{"formula": "GaAl2N3", "sg": "No. 119", "xc": "DFT (PBEsol)", "lattice constant a [Å]": 3.127, "lattice constant c [Å]": 13.21, "density [g/cm³]": 4.258, "mean distance to the nearest neighbour [Å]": 1.903}
{"formula": "ordered ZnS0.5Te0.5", "sg": "No. 156", "case": "under 1 GPa", "lab value": "ZnS0.5Te0.5 (alloy) at ambient pressure: band gap = 2.36 eV", "xc": "PBE0@PBE", "calculated band gap [eV]": 1.86}